Pd3PtSn in Pnma, #62 was studied in r²SCAN, where its absorptive part ε_2 of the interband dielectric function averaged from 800 to 2500 nm equals 57.
Within r²SCAN, Ag2PdSn in F-43m, #216 is found to have a DOS at the Fermi level of 0.31 per eV per atom.
MnCo3Al4 in P4/mmm, #123 was studied in r²SCAN, where its atomic volume equals 12 Å3/atom.
Within r²SCAN+rVV10, BaEuCu2Sb2 in P-3m1, #164 is found to have a density of states at the Fermi energy including spin-orbit interaction of 0.32 per eV per atom.
Within r²SCAN, Hf4AlSnN2 in P-6m2 is found to have an avg. Bader charge (Hf) of 1.45 e, an avg. Bader charge (Al) of -0.87 e, an avg. Bader charge (Sn) of -0.98 e and an avg. Bader charge (N) of -1.98 e.
MgF2·2H2O in C2/m, #12 was studied in r²SCAN+rVV10 shifted to the HSE06 gap, where its refractive index in the long-wavelength limit equals 1.42, its ε_∞ equals 2.03, its index of refraction at 589 nm equals 1.43, its optical anisotropy Δn in the long-wavelength limit equals 0.065, its birefringence value (Δn) at λ = 589 nm equals 0.065 and its Abbe number equals 110.
Within r²SCAN, InSb3(PO4)6 in Pc, #7 is found to have an energy offset between the first and second valence bands of 0.00 eV.
Within r²SCAN+rVV10 shifted to the HSE06 gap, C2H8Co2O8P2 in P21/c, #14 is found to have a refractive index in the long-wavelength limit of 1.61, an ε_∞ of 2.61, an index of refraction at 589 nm of 1.63, an optical anisotropy Δn in the long-wavelength limit of 0.029, a birefringence value (Δn) at λ = 589 nm of 0.030 and an Abbe number of 75.
CsRbZnF5 in Pmmm, #47 was studied in r²SCAN shifted to the HSE06 gap, where its RI at 589 nm (along a) equals 1.43, its refractive index at 589 nm for light polarized along b equals 1.88 and its RI at 589 nm (along c) equals 1.80.
Within r²SCAN, Ba2TiRuO6 in Fm-3m, #225 is found to have a μ_Ti of -0.09 μB, a μ_Ru of 1.13 μB and a μ_O of 0.10 μB.
Ca3Mn5Cl16 in Cm was studied in r²SCAN+U+rVV10, where its E_above_hull equals 29 meV atom⁻¹ and its crystal density equals 2.69 g/cm3.
Within r²SCAN, the 119Sn Mössbauer spectrum of Sr3Ni4Sn4 in I-43m is found to have an isomer shift (IS) at the Sn site relative to CaSnO3 or SnO2 of 1.88 mm/s, a Sn quadrupole splitting of 1.21 mm/s, a main component V_zz of the EFG tensor at Sn of -14.6 ×10²¹ V/m² and an EFG asymmetry parameter η at the Sn site of 0.00.
Cs2TlCuF6 in Fm-3m, #225 was studied in r²SCAN, where its net magnetic moment μ equals 0.0 Bohr magnetons per atom.
Mg30NiAlO32 in P4/mmm was studied in r²SCAN+U, where its Ni 3d electron count per atom (filled states) equals 8.9, its normalized first moment of the occupied Ni 3d projected density of states about the VBM equals -1.88 eV, its Al 3p electron count per atom (filled states) equals 0.7, its normalized first moment of the occupied Al 3p projected density of states about the VBM equals -8.01 eV, its O 2p electron count per atom (filled states) equals 5.5 and its normalized first moment of the occupied O 2p projected density of states about the VBM equals -6.17 eV.
Within r²SCAN, La2ScHfAs4 in P2/m, #10 is found to have a magnitude of e²qQ/h at the Hf site of 230 MHz and a max. NQR freq. (Hf) of 46.0 MHz.
Ca3Au8Bi in R3m, #160 was studied in r²SCAN, where its formation energy from the elements equals -0.6 eV per atom.